We ran rMS-RPBEl on the (110) surface of Y8Al (space group I4/mmm) (7.4 Å film) and found that its D(E) averaged from about 0.2 eV below to about 0.2 eV above E_F is 1.731 states/eV per atom.
We ran DFT (PBEsol) on VZrSb (space group I4/mmm) and found that its volume per atom is 19.0 Å3/atom.
We ran r²SCAN+SOC on GaV4Ge (space group P4/mmm) and found that its D(E) averaged from about 0.4 eV below to about 0.4 eV above E_F is 0.718 states/eV per atom.
When a (010) film of CaZr5N6 (about 15 Å thick ({110} on the underlying cubic axes), with C for the outermost N) is calculated with hybrid DFT (HSE06), the calculated electronic band gap is 0.00 eV.
We ran DFT (r2SCAN) on the (100) surface of TaWO4 (space group Pmn21) (4.1 Å film) and found that its mean nearest-neighbor separation is 1.947 Å, its height difference between the highest and lowest nuclei in the film is 2.768 Å and its closest atom–atom distance is 1.918 Å.
We ran DFT (PBEsol) on Ag2MgGeSe4 (space group I-4) and found that its C13 is 48.31 GPa, its C33 is 65.16 GPa, its C44 is 19.23 GPa, its Hill-averaged Poisson ratio is 0.377, its longitudinal sound velocity v_l (polycrystalline) is 3.775 km/s and its S-wave velocity of the polycrystalline material is 1.675 km/s.
When AlGa3InN5 (space group Imm2) is calculated with HISS, the calculated widest band gap in the vicinity of the Fermi level is 3.255 eV and the calculated energy gap between occupied and unoccupied states is 3.255 eV.
When a (11-20)-oriented surface of Ag2LaCa2Ge2 (space group R-3m) (6.8 Å thin film) is calculated with r²SCAN+SOC (remark: doubtful: it includes the strain energy of another functional's geometry), the surface energy is 0.93 J/m^2.